Calculated properties

* Ni<sub>4</sub>NbTi<sub>4</sub>P<sub>4</sub> [I4/m, no. 87]: r²SCAN zz component of the Ti electric-field-gradient tensor in its principal axis system -2.41 ×10²¹ V/m², electric field gradient asymmetry η at the titanium nucleus 0.06, absolute value of eQV_zz/h at the titanium nucleus 14.4 MHz, highest-frequency Ti NQR line 3.08 MHz, zz component of the Nb electric-field-gradient tensor in its principal axis system -1.62 ×10²¹ V/m², electric field gradient asymmetry η at the niobium nucleus 0.00